Calculated properties

Mo on Zr's site in amorphous Ni50Zr50, mean over sites by PBEsol on r2SCAN geometries (remark: not checked against measurements; a learned potential made the glass; only 1 site gave a value; sites were chosen for an easy hop of the host's atom) -> impurity–vacancy binding energy with a neighboring V_Zr (positive values mean attraction) -0.13 eV, activation barrier for a jump into an adjacent vacant Zr site 0.94 eV
Ir at an Zr site in a-Ni$_{50}$Zr$_{50}$, averaged over sites by RPBE on r2SCAN geometries (remark: not checked against measurements; a learned potential made the glass; some hops differ from the host atom's; only 1 site gave a value; sites were chosen for an easy hop of the host's atom) -> impurity–vacancy binding energy with a neighboring V_Zr (positive values mean attraction) -0.19 eV
Rh on Zr's site in amorphous Ni50Zr50, mean over sites by DFT (r2SCAN) (remark: not checked against measurements; a learned potential made the glass; only 1 site gave a value; sites were chosen for an easy hop of the host's atom) -> impurity–vacancy binding energy with a neighboring V_Zr (positive values mean attraction) -0.24 eV, activation barrier for a jump into an adjacent vacant Zr site 0.68 eV
Ru at an Zr site in a-ZrB$_2$, averaged over sites by DFT (r2SCAN) (remark: not checked against measurements; a learned potential made the glass; sites were chosen for an easy hop of the host's atom) -> impurity–vacancy binding energy with a neighboring V_Zr (positive values mean attraction) 0.07 eV, activation barrier for a jump into an adjacent vacant Zr site 1.72 eV, difference in vacancy-mediated diffusion activation energy from Zr self-diffusion, taken as barrier difference less vacancy binding energy 0.34 eV
Cu at an Zr site in a-Ru$_{50}$Zr$_{50}$, averaged over sites by DFT (r2SCAN) (remark: not checked against measurements; a learned potential made the glass; only 1 site gave a value; sites were chosen for an easy hop of the host's atom) -> impurity–vacancy binding energy with a neighboring V_Zr (positive values mean attraction) -0.17 eV, activation barrier for a jump into an adjacent vacant Zr site 0.32 eV